[HSE06 ΔSCF on r2SCAN+rVV10 geometries] SiO2(101) (α-cristobalite, single SiOH: 4.9 nm⁻²), N atom (in C6H17N3Sn; bonded to 2 C and Sn; accepting an H bond from O; one of 3 alike) of the adsorbed product of the step O-Sn(NMe2)3* + H → O-Sn(NMe2)2(NMeCH2)* + H2 (earlier: Sn(NMe2)4 binds at O-H and loses NMe2 as HNMe2), coverage 0.61 per nm² (remark: not checked against measurements; the product may have lower forms; less sure, as electrons probably drifted into a level that the hole pulls down): core-level N 1s binding-energy shift (relative to N bonded to 2 C and Sn in gaseous Sn(NMe2)4) = 1.07 eV
[r2SCAN+rVV10//rev-vdW-DF2] elementary step CHCHCHCHC* + * → CHCCHCHC* + H* on Ru(10-11) (remark: not checked against measurements): reaction energy (each species adsorbed separately) = -0.09 eV
[HSE06 on r2SCAN geometries] a-InGaZnO4, In atom (bonded to 5 O; 3.66 Å from the defect) at an O vacancy (charge +2; the missing O was bonded to 1 In and 3 Zn; nearest metals Zn at 2.2 Å, In at 2.2 Å, Zn at 2.4 Å, Zn at 2.5 Å and Zn at 3.3 Å) (remark: such values missed their lab check, which had only other elements; a learned potential made the glass; the sign means little, as η is near 1): quadrupole coupling C_Q of ¹¹⁵In = -206 MHz
[transition-state theory on r2SCAN+rVV10] clean TiN(100) surface, reaction Ru(PhEt)(Et-chd) → Ru(PhEt)* + Et-chd* (Ru(PhEt)(Et-chd) = (1-ethyl-1,4-cyclohexadiene)(ethylbenzene)ruthenium) at a full inhibitor layer of aniline (bound by aniline → C6H6N* + ½ H2; 4.5 per nm²), 1.78 nm² cell, gas at 10 Pa (remark: not checked against measurements; a structure isn't fully relaxed; a surface atom is drawn up, over an unknown barrier; from a constrained structure, not a true saddle; its electronic state is in doubt; with estimated vibrations): Arrhenius activation energy of the reaction from the adsorbed state (250 °C) = 5.95 eV, log10 of the prefactor of the reaction from the adsorbed state in s⁻¹ (250 °C) = 13.9, log10 of the rate constant of the reaction from the adsorbed state in s⁻¹ (250 °C) = -43.5, log10 of the reaction probability per collision (250 °C) = -57.9
[r2SCAN+rVV10] m-HfO2 (001) slab in vacuum (P21/c, 6 cation layers), with 2 × (O added as a peroxide) on each face per 26 Å² cell (remark: not checked against measurements): mean bond length of O bound to 3 cations (at the surface) = 2.05 Å, mean Bader charge of O bound to 3 cations (at the surface) = -1.28 e, mean bond length of O bound to 4 cations (at the surface) = 2.23 Å, mean Bader charge of O bound to 4 cations (at the surface) = -1.36 e, mean bond length of peroxide O bound to 1 cation (at the surface) = 2.01 Å, mean Bader charge of peroxide O bound to 1 cation (at the surface) = -0.52 e
[transition-state theory on optB88-vdW//r2SCAN+rVV10] clean Mo(110), bis(ethylcyclopentadienyl)ruthenium adsorbed, 1.12 nm² cell (remark: not checked against measurements; the adsorbed molecule has a nearly broken bond): Arrhenius activation energy of molecular desorption (250 °C) = 2.97 eV, log10 of the rate constant of molecular desorption in s⁻¹ (150 °C) = -16.6, log10 of the rate constant of molecular desorption in s⁻¹ (250 °C) = -9.8, log10 of the rate constant of molecular desorption in s⁻¹ (350 °C) = -5.2, log10 of the rate constant of molecular desorption in s⁻¹ (450 °C) = -2.0
[DD-PBE0 on HSE06 geometries] c-silicon, nearest-neighbor Ga(Si)–Ga(Si) pair, charge -1, spin 1/2, about D3d symmetry, nucleus: Si with 4 Si at 2.35 to 2.36 Å, 3.75 Å from the atom with the most spin, mean of 6 alike: net spin on the atom (in its Voronoi cell) = 0.029 electrons
[r²SCAN] B2 nickel monoaluminide, S(Ni) center (remark: not checked against measurements): isotropic principal value of the elastic dipole (positive if it expands the crystal) = 7.5 eV